DFT results

Within DFT-r2SCAN, Na6O2ClBr (Cmmm) is found to have a ΔH$_f$ of -1.65 eV/atom.
trigonal Ca$_3$Mg$_6$Sb$_2$NAs$_3$ (P31m) was studied in DFT-HSE06, where its calculated lowest direct bandgap equals 2.068 eV and its orientationally averaged effective hole mass (harmonic average) equals 0.401 mₑ.
orthorhombic HfCoSi (Pnma) (+2.4% biaxial strain in the (001) plane, other dimensions held) was studied in MS-B86bl, where its N(E) within ~0.4 eV of E$_F$ equals 0.668 states/eV per atom.
Within DFT-r2SCAN, cubic Rb$_3$CrS$_4$ (I$\bar{4}$3m) is found to have a net spin moment of 0.12 μB per atom.
tetragonal Cu$_8$Ru (I4/mmm) was studied in WC, where its atomic volume equals 11.6 Å^3/atom.
Ba4Ga3Pb (Pmm2) (on the lattice of Ba4Ga3Ge) was studied in DFT (LDA), where its calculated bandgap energy equals 0.00 eV.
B2 YPd was studied in DFT-PBEsol, where its ΔH$_f$ equals -0.86 eV/atom. When YPd (phase not stated) is measured, the formation enthalpy is -190 kJ/mol (298 K, high temperature calorimetry).
orthorhombic TiW$_2$Al$_6$ (C222) (at 6 GPa) was studied in DFT-r2SCAN, where its lattice parameter a equals 4.817 Å, its b-axis length equals 8.318 Å, its lattice constant c equals 6.737 Å, its theoretical density equals 7.104 g cm⁻³ and its average nearest-neighbor distance ⟨d$_{NN}$⟩ equals 2.599 Å.
Within DFT-HSE06, cubic perovskite silver tantalate is found to have a c$_{44}$ of 73.07 GPa, a Poisson's ratio (Hill) of 0.299, an aggregate compressional wave velocity V$_P$ of 6.378 km s⁻¹, a transverse acoustic velocity v$_T$ in polycrystalline form of 3.417 km s⁻¹ and a Debye temperature (elastic) of 490.9 K.
Within SOGGA11, rhombohedral Mg$_4$Pt$_2$PdZn (R$\bar{3}$m) is found to have a N(E) within ~0.2 eV of E$_F$ of 0.342 states/eV per atom.
TiPd2Ag4 (C2/m) was studied in DFT-PBEsol, where its atomic volume equals 15.8 Å^3/atom.
monoclinic FePd$_2$Ni (P2/m) was studied in EAM (force field) (remark: without LO-TO splitting), where its highest Γ-point phonon frequency equals 255 1/cm.
La4FeCuCo2Ge8 (Cm) (at 7.5 GPa) was studied in optB88-vdW, where its N(E) within ~0.4 eV of E$_F$ equals 0.555 states/eV per atom.
tetragonal CoNi$_3$ (I4/mmm) was studied in MS-PBEl (remark: doubtful: it includes the strain energy of another functional's geometry), where its ΔH$_f$ equals -0.01 eV/atom.
Within WC, rhombohedral NaRuS$_3$ (R$\bar{3}$) is found to have a calculated bandgap energy of 0.00 eV.
orthorhombic Sb$_2$GaP$_3$ (Immm) was studied in DFT-HSE06, where its N(E) within ~0.2 eV of E$_F$ equals 0.325 states/eV per atom.